[r2SCAN+rVV10 and r2SCAN] BaAg2GeSe2S2 (C2) (remark: signs depend on the cell's orientation): piezoelectric strain coefficient (d14) = -1.2 pC/N, piezoelectric strain coefficient (d16) = -2.2 pC/N, piezoelectric strain coefficient (d21) = -6.6 pC/N, piezoelectric strain coefficient (d22) = 2.5 pC/N, piezoelectric strain coefficient (d23) = 2.5 pC/N, piezoelectric strain coefficient (d25) = -3.4 pC/N